Computed values

PBE+D3(BJ) run on rhombohedral Al2NP (11-20) (R3m), 8.6 Å thick film finished: conduction band minimum below the vacuum level = 4.29 eV
DFT-LDA run on trigonal ZrS2 (P-3m1), two-dimensional structure, 2 ML finished: conduction band minimum below the vacuum level = 5.61 eV
HSE06@PBE run on α-Ga2O3 (0001), 9.0 Å thick film finished: conduction band minimum below the vacuum level = 3.65 eV; vs lab value: Ga2O3 (β): electron affinity 4 eV (bulk)
PBE+D3(BJ) run on 6H-PbI2, two-dimensional structure, 3 ML finished: conduction band minimum below the vacuum level = 3.83 eV
r2SCAN meta-GGA run on In2GaNAs2 (Imm2), (100) surface, 3.9 Å film finished: conduction band minimum below the vacuum level = 3.75 eV
HSE06@PBE run on ZnO (F-43m), (110) surface, 6.5 Å film finished: conduction band minimum below the vacuum level = 4.56 eV; vs lab value: ZnO (phase not stated): electron affinity 4.1 eV (from conduction band level)
revPBE run on delafossite YCuO2 (R-3m), (11-20) surface, 5.3 Å film finished: conduction band minimum below the vacuum level = 1.64 eV
DFT (PBEsol) run on rhombohedral Na2ClBr (11-20) (R-3m), 10.4 Å thick film finished: conduction band minimum below the vacuum level = 2.24 eV
HSE06 hybrid DFT run on Pb6S5Se (C2/m), (100) surface, 19.2 Å film finished: conduction band minimum below the vacuum level = 3.88 eV
revPBE+D3 run on MgSnO3, (0001) slab, approximately 10 Å thick, with Cd on the outermost Mg sites finished: conduction band minimum below the vacuum level = 3.46 eV
r2SCAN meta-GGA run on wurtzite BN (11-20), 12.7 Å thick film finished: conduction band minimum below the vacuum level = 2.34 eV; vs lab value: BN (cubic, F-43m): electron affinity -0.3 eV
DFT (PBEsol) run on ZrTiO4 (Pmn21), (100) surface, 5.8 Å film finished: conduction band minimum below the vacuum level = 3.42 eV